DFT results

compound	space group	system	theory	remark	result	experiment
Ta2NbC3	I4/mmm, #139	neutral C vacancy defect (v_C) (next to 1 Nb and 5 Ta), 30-atom cell, from the pure elements	PET-OMat-S (machine-learned potential)	-	defect formation energy 0.24 eV	-
Cu	-	(111)-oriented film, about 10 Å thick, with Ir for the outermost Cu	DFT (PBE)	-	density of states within about 0.2 eV of the Fermi level 0.791 states/eV per atom	-
α-KHF2	I4/mcm	(100) surface, 14.0 Å film	DFT (r2SCAN)	-	ionization potential 8.66 eV	-
ordered Hf0.5Zr0.5Se1.5Te0.5	Pm, #6	nanosheet, 1 layer	DFT (LDA)	-	cleavage energy 0.30 J/m²	-
Al4SnO8	C2/m	neutral O vacancy (next to 1 Al), 26-atom cell, from the pure elements	MACE-MPA-0 (machine-learned potential)	-	defect formation energy 5.43 eV	-
rock-salt HfC	-	-	DFT (PBEsol)	-	density of states within about 0.4 eV of the Fermi level 0.145 states/eV per atom	-
(010) double perovskite La2CoRuO6 surface	-	8.6 Å film	DFT (PBE)	-	density of states within about 0.2 eV of the Fermi level 0.537 states/eV per atom; spin polarisation near the Fermi level -91.90 %	-
MnP-type NiSi	Pnma	(010) surface, 8.5 Å film	CHGNet 0.3.0 (machine-learned potential)	-	surface energy 1.32 J/m²	-
(001) pyrite FeS2 surface	Pa-3, #205	8.0 Å film	DFT (PBE)	doubtful	ionization potential 4.51 eV	-
(001) MgO surface	-	10.4 Å film	DFT (r2SCAN)	-	ionization potential 5.45 eV	MgO (Fm-3m): ionisation energy 9.1 eV (UPS)
TiPt3SSe7	Pm, #6	neutral Se vacancy defect (v_Se) (site 5 of 7), 24-atom cell	rev-vdW-DF2	-	density of states within about 0.4 eV of the Fermi level 0.326 states/eV per atom	-
RuSeTe	Pmn21	-	RPBE	doubtful: it includes the strain energy of another functional's geometry	energy of formation -0.21 eV per atom	-
marcasite RuP2	-	neutral P vacancy defect (v_P), 24-atom cell, P-rich	PET-OMat-S (machine-learned potential)	-	defect formation energy 3.22 eV	-
ordered InSe0.5S0.5	P-3m1, #164	nanosheet, 1 layer	HSEsol	doubtful	electron affinity 4.33 eV	-
GeSb2S2Te2	R3m, #160	Sn atom occupying a Ge lattice site (Sn_Ge), 1 in 4	rev-vdW-DF2	-	substitution energy -0.33 eV	-
(0001) GaAlO3 surface	R-3, #148	13.4 Å film	DFT (LDA)	-	electron affinity 3.47 eV	-
Ni2CuZn	Fm-3m	(110) surface, 6.1 Å film	DFT (PBE)	doubtful	density of states within about 0.2 eV of the Fermi level 0.717 states/eV per atom	-
LaScTe	-	(100)-oriented film, about 9 Å thick (on the ordered crystal's own axes), with Ta for the outermost Sc	DFT (PBE)	-	mean distance to the nearest neighbour 2.918 Å; height between the outermost atoms 7.549 Å; distance from a replaced site to the nearest atom of the rest of the film 2.815 Å	-
ordered Hf0.75Zr0.25O2	P-4m2, #115	neutral Zr antisite on the Hf site (Zr_Hf) (site 2 of 2), 48-atom cell, from the pure elements	DFT (LDA)	doubtful: it includes the strain energy of another functional's geometry	defect formation energy 0.27 eV	-
(010) InGa2Sb3 surface	Imm2, #44	20.2 Å film	hybrid DFT (HSE06)	-	ionization potential 4.83 eV	-
face-centered cubic Ru	-	-	DFT (PBE)	-	density of states within about 0.2 eV of the Fermi level 1.052 states/eV per atom; mean Fermi velocity 6.956 10⁵ m/s	-
(100) HfSnO4 surface	C2/m, #12	15.8 Å film	DFT (r2SCAN)	-	calculated smallest direct gap 2.709 eV	-
AlOCl	Pmmn, #59	nanosheet, 3 layers	HSE06@PBE	-	electron affinity 1.60 eV	-
ordered Sc0.6Al0.2In0.2N	P2/m, #10	-	PET-MAD-S 1.6 (machine-learned potential)	-	transverse speed of sound in a polycrystal 5.216 km/s; elastic Debye temperature 773.8 K	-